Crystal	Space group	Case	Functional	Result
CsRbAgBi	P21/m	-	DFT-PBEsol	computed smallest direct gap 0.867 eV
trigonal ordered Ga₀.₅Sc₀.₅N	P3̄m1	-	HLE16	computed smallest direct gap 2.440 eV
BaCaSbH	P63mc	-	hybrid DFT (HSE06)	computed smallest direct gap 2.267 eV
tetragonal Ga₂Al₄P₃Sb₃	P4̄m2	ordering with P4̄m2 symmetry, 22% of pairs unlike	AM05	computed smallest direct gap 0.486 eV
cubic Sr₂BiTaO₆	Fm3̄m	in the unit cell of Ba₂BiTaO₆	TPSS	computed smallest direct gap 2.412 eV
monoclinic Ag₂SiSe₃	Cc	in the unit cell of Ag₂SiS₃	PBEsol+D3(BJ)	computed smallest direct gap 1.210 eV
trigonal InGa₂Al₃P₆	P3m1	-	hybrid DFT (HSE06)	computed smallest direct gap 2.014 eV; directionally averaged hole effective mass (harmonic mean) 0.386 m_0
trigonal In₂Al₄P₃Sb₃	P3m1	-	SCAN0	computed smallest direct gap 1.059 eV
Ga4Al3InAs6Bi2	Cm	-	HSE12	computed smallest direct gap 0.737 eV
FrKCuAuTe2	P3m1	-	hybrid DFT (HSE06)	computed smallest direct gap 0.298 eV
C18H8N4O2	C2/m	at 4 GPa	HSE06+D3	computed smallest direct gap 2.564 eV
tetragonal CS₂	P4₂/mnm	-	DD-RSH-CAM	computed smallest direct gap 5.881 eV